DFT results

amorphous mixed oxide of indium, gallium and zinc in the atomic proportions 1:3:6, Zn atom (bonded to 4 O; to 5 O without the defect; 2.43 Å from the defect) at an O vacancy (charge 0; the missing O was bonded to 3 In and 1 Zn; nearest metals In at 2.0 Å, Zn at 2.4 Å, In at 2.5 Å, In at 2.5 Å and In at 3.0 Å) by r2SCAN (remark: such values missed their lab check; a learned potential made the glass; it may ionize in a larger cell) => QCC C_Q for Zn-67 21.4 MHz, electric field gradient asymmetry parameter 0.66
GaP (F-43m) with C on 1.56% of the Ga sites (3.9×10²⁰ cm⁻³), periodic array of neutral dopants, at the undoped r2SCAN lattice, no spin-orbit coupling by LAK on r2SCAN geometries (remark: not checked against measurements) => host-core-aligned shift of the valence band maximum (VBM) with doping -0.011 eV, spectral weight retained by the valence band edge 98 %, C-projected weight of the valence-band edge 0.2 %, valence-band-edge spin splitting ΔEv (minority − majority) 0.001 eV, EC(doped) − EC(undoped) with the host cores aligned -0.056 eV, band-unfolding weight of the CBM state 61 %